Compound	Symmetry	System	Functional	Remark	Result	experiment
Co1 Li5 Mn2 Ni2 O10 (2-21) surface	P1	-	HSE06, as a correction to r²SCAN+U+rVV10	-	HSE06-calculated ionization energy (IE) 5.94 eV; electron affinity χ of the lowest-energy surface calculated with HSE06 3.06 eV	-
NbCoSn half-Heusler (110) surface	-	-	HSE06, as a correction to r²SCAN+rVV10	-	HSE06-calculated ionization energy (IE) 4.97 eV; HSE06 electron affinity 3.52 eV	-
As4 Ga4 Hg1 S1 (11-20) surface	R3m	-	HSE06, as a correction to r²SCAN+rVV10	-	HSE06-calculated ionization energy (IE) 5.43 eV; electron affinity χ of the lowest-energy surface calculated with HSE06 4.27 eV	-
Bi1 Cu1 O2 (001) surface	P21/m	-	HSE06, as a correction to r²SCAN+rVV10	-	HSE06-calculated ionization energy (IE) 5.10 eV; electron affinity χ of the lowest-energy surface calculated with HSE06 3.26 eV	-
Ca2 I2 Se1 (0001) surface	R-3m	-	HSE06, as a correction to r²SCAN+rVV10	-	HSE06-calculated ionization energy (IE) 6.93 eV; electron affinity χ of the lowest-energy surface calculated with HSE06 3.31 eV	-
As1 Bi2 S2 (20-1) surface	C2/m	-	HSE06, as a correction to r²SCAN+rVV10	-	HSE06-calculated ionization energy (IE) 4.27 eV; electron affinity χ of the lowest-energy surface calculated with HSE06 3.64 eV	-
rhombohedral aluminum carbide (0001) surface	-	atoms: as cut	HSE06, as a correction to r²SCAN+rVV10	-	HSE06-calculated ionization energy (IE) 3.90 eV; HSE06 electron affinity 1.74 eV	-
Al1 As1 Cd1 Se1 (11-20) surface	R3m	-	HSE06, as a correction to r²SCAN+rVV10	-	HSE06-calculated ionization energy (IE) 5.93 eV; HSE06 electron affinity 3.77 eV	-
Cu2 Ge1 S2 Te2 Zn1 (100) surface	C2	-	HSE06, as a correction to r²SCAN+rVV10	-	HSE06-calculated ionization energy (IE) 4.91 eV; electron affinity χ of the lowest-energy surface calculated with HSE06 4.10 eV	-
Cr2 La1 O6 Pr1 (010) surface	Pmc21	-	HSE06, as a correction to r²SCAN+rVV10	4f levels left out	HSE06-calculated ionization energy (IE) 6.19 eV; HSE06 electron affinity 1.77 eV	-
Ag2 S2 Sn1 Te1 (100) surface	Cmc21	-	HSE06, as a correction to r²SCAN+rVV10	-	HSE06-calculated ionization energy (IE) 5.66 eV; electron affinity χ of the lowest-energy surface calculated with HSE06 4.43 eV	-
Cd1 Cs1 Er1 Te3 (010) surface	Cmcm	-	HSE06, as a correction to r²SCAN+rVV10	4f levels left out	HSE06-calculated ionization energy (IE) 2.96 eV; electron affinity χ of the lowest-energy surface calculated with HSE06 0.90 eV	-
Ag2 Ge1 Se1 Te2 (100) surface	Cmc21	-	HSE06, as a correction to r²SCAN+rVV10	-	HSE06-calculated ionization energy (IE) 5.16 eV; electron affinity χ of the lowest-energy surface calculated with HSE06 4.42 eV	-
Be1 Hg2 Te3 (100) surface	Cmc21	-	HSE06, as a correction to r²SCAN+rVV10	-	HSE06-calculated ionization energy (IE) 5.27 eV; electron affinity χ of the lowest-energy surface calculated with HSE06 4.06 eV	-
As1 In1 O3 (001) surface	Pnma	atoms: as cut	HSE06, as a correction to r²SCAN+rVV10	-	HSE06-calculated ionization energy (IE) 7.27 eV; HSE06 electron affinity 3.85 eV	-
barium tritelluride (BaTe3)	P-421m	(110) facet	HSE06, as a correction to r²SCAN+rVV10	-	HSE06-calculated ionization energy (IE) 3.62 eV; HSE06 electron affinity 2.12 eV	-
Ag1 Cr3 O8 (001) surface	C2/m	-	HSE06, as a correction to r²SCAN+rVV10	about 1.2 eV more on a face of like energy	HSE06-calculated ionization energy (IE) 6.36 eV; electron affinity χ of the lowest-energy surface calculated with HSE06 4.06 eV	-
CsTaSBr4	C2	(100) surface	HSE06, as a correction to r²SCAN+rVV10	-	HSE06-calculated ionization energy (IE) 7.38 eV; HSE06 electron affinity 4.35 eV	-
Cu2 Ge1 Mg1 S1 Te3 (001) surface	Cm	-	HSE06, as a correction to r²SCAN+rVV10	-	HSE06-calculated ionization energy (IE) 5.10 eV; HSE06 electron affinity 3.91 eV	-
Ba2CdAs2	Cmc21	(100) surface	HSE06, as a correction to r²SCAN+rVV10	-	HSE06-calculated ionization energy (IE) 3.66 eV; HSE06 electron affinity 2.48 eV	-
Be1 Cu2 S4 Si1 (100) surface	I-4	-	HSE06, as a correction to r²SCAN+rVV10	-	HSE06-calculated ionization energy (IE) 7.02 eV; HSE06 electron affinity 4.03 eV	-
AgCdGaTe3	I-42d	(110) surface	HSE06, as a correction to r²SCAN+rVV10	-	HSE06-calculated ionization energy (IE) 5.49 eV; electron affinity χ of the lowest-energy surface calculated with HSE06 4.28 eV	-
beta-lithium gallate (100) surface	-	-	HSE06, as a correction to r²SCAN	-	HSE06-calculated ionization energy (IE) 7.81 eV; HSE06 electron affinity 2.71 eV	-
stannite-type silver zinc tin sulfide (001) surface	-	-	HSE06, as a correction to r²SCAN+rVV10	-	HSE06-calculated ionization energy (IE) 5.53 eV; HSE06 electron affinity 4.18 eV	-
Hg2NiTeO6	R-3	(0001) surface	HSE06, as a correction to r²SCAN+U+rVV10	about 1.0 eV more on a face of like energy	HSE06-calculated ionization energy (IE) 6.84 eV; electron affinity χ of the lowest-energy surface calculated with HSE06 4.97 eV	-
Ge1 S3 Si1 (100) surface	P21/c	-	HSE06, as a correction to r²SCAN+rVV10	-	HSE06-calculated ionization energy (IE) 6.36 eV; electron affinity χ of the lowest-energy surface calculated with HSE06 3.46 eV	-
Al3 As1 Te3 (001) surface	Cm	-	HSE06, as a correction to r²SCAN+rVV10	from the mean of two faces 0.4 eV apart	HSE06-calculated ionization energy (IE) 5.28 eV; electron affinity χ of the lowest-energy surface calculated with HSE06 4.08 eV	-
Hg4 Mg1 Te5 (100) surface	I-4m2	against: water	HSE06, as a correction to r²SCAN+rVV10	-	HSE06-calculated ionization energy (IE) 5.32 eV; HSE06 electron affinity 4.73 eV	-
hexagonal gallium telluride (0001) surface	-	-	HSE06, as a correction to r²SCAN+rVV10	-	HSE06-calculated ionization energy (IE) 4.59 eV; HSE06 electron affinity 4.02 eV	GaTe (C2/m): ionisation energy = 4.95 eV
Bi3 Nb1 O7 (001) surface	C2221	-	HSE06, as a correction to r²SCAN+rVV10	from the mean of two faces 1.1 eV apart; about 1.3 eV less on a face of like energy	HSE06-calculated ionization energy (IE) 5.68 eV; electron affinity χ of the lowest-energy surface calculated with HSE06 2.67 eV	-
PdSeO3	P21/m	(001) surface	HSE06, as a correction to r²SCAN+rVV10	-	HSE06-calculated ionization energy (IE) 6.42 eV; HSE06 electron affinity 3.65 eV	-
LiSbF6	R-3	(01-12) surface	HSE06, as a correction to r²SCAN+rVV10	-	HSE06-calculated ionization energy (IE) 12.40 eV; electron affinity χ of the lowest-energy surface calculated with HSE06 4.64 eV	-